Formula & Case & Theory & Shortest bond from adsorbate C to surface Rh [Å] & Longest Rh-C bond length within the adsorbate [Å] & Longest C-C bond length within the adsorbate [Å] \\
\hline
Rh(CH₂CHCH₂)₃ adsorbed on the Rh(111) surface precovered with 3.8 × 10^14 I atoms/cm² & slab cell with a surface area of 1.57 nm² & rev-vdW-DF2 & 2.18 & 2.45 & 1.45 \\